Crystal  System  Functional  Remark  Result
α-cristobalite SiO2(101) with 4.9 single silanols per nm²  Zr atom (in Cl2H2NZr; bonded to N and 2 Cl, and to 2 O of the surface) of the adsorbed product of the step O-ZrCl3* + NH3 → O-ZrCl2(NH2)* + HCl (earlier: ZrCl4 binds at O-H and loses Cl as HCl), coverage 0.61 per nm²  r2SCAN on r2SCAN+rVV10 geometries  the product may have lower forms  ground-state Bader charge of Zr 2.51 e; Bader charge of Zr with the core hole (hole charge included) 2.50 e; increase in the adsorbate's Bader electron population with the core hole (an overestimate of the charge transfer) 0.33
low-density non-crystalline InGaZnO4 (mass density 4.75 g/cm³)  In atom (with a share of the trapped electrons; neighbours O at 2.16, 2.19 and 2.23 Å; nearest metal Zn at 2.62 Å; 1.71 Å from the defect) at an O vacancy holding one H (charge -1; as H on metal; the missing O was bonded to 1 In, 1 Ga and 1 Zn; nearest metals In at 1.7 Å, Zn at 1.8 Å, Ga at 2.3 Å, In at 3.7 Å and In at 4.2 Å)  LAK on r2SCAN geometries  such values missed their lab check, which had only other elements; a learned potential made the glass; metals trap two of the electrons, and in HSE06 such forms are almost never as stable as charge +1  C_Q(¹¹⁵In) -421 MHz; η (EFG) 0.57
bare monoclinic HfO2(-111)  surface O atom (bonded to 2 Hf, and to Hf of the adsorbate; 0.1 Å above the adsorbate-free surface's top heavy atom) beside intact adsorbed HfCp(NMe2)3, coverage 0.76 per nm²  r2SCAN on r2SCAN+rVV10 geometries  -  ground-state Bader charge of O -1.31 e; Bader charge of O with the core hole (hole charge included) -0.80 e